We ran r²SCAN on Na3BSe3 (C2/c) and found that its directional harmonic mean hole mass ⟨1/mh*⟩⁻¹ is 1.502 mₑ.